a mean-field microkinetic model on r2SCAN+rVV10//rev-vdW-DF2 (worse than guessing on published processes) predicts that thermal ALD Ir on Ir(211) (precursor: IrCp(CO)2, reactant: O₂) (doses: 10 Pa for 2 s then 100 Pa for 10 s, with 5 s purges) (remark: this model missed its lab check; every site acts as a step edge in the model; the precursor already loosens a ligand as it lands; the model has no sink for the precursor's carbon, so any that stays limits growth; no growth of Ir, with solid C favoured; that may be false, as this functional puts deposition too far uphill; not yet steady) has a net Ir growth per cycle (100 °C) of 0.0070 atoms/nm².
a mean-field microkinetic model on RPBE//rev-vdW-DF2 (worse than guessing on published processes) gives thermal ALD of IrSi on Si-terminated IrSi(011) (axes b < a < c) from IrH(PF3)4, then SiH3N(CH3)2 (doses: 10 Pa for 2 s then 100 Pa for 10 s, with 5 s purges) (remark: this model missed its lab check; growth from the precursor alone may be false; no growth of IrSi; that may be false, as this functional puts deposition too far uphill) a net Ir growth per cycle (200 °C) of 0.00 atoms/nm², a net Si growth per cycle (200 °C) of 0.00 atoms/nm², a net Ir growth per cycle (300 °C) of 0.00 atoms/nm², a net Si growth per cycle (300 °C) of 0.00 atoms/nm², a net Ir growth per cycle (400 °C) of 0.00 atoms/nm² and a net Si growth per cycle (400 °C) of 0.00 atoms/nm².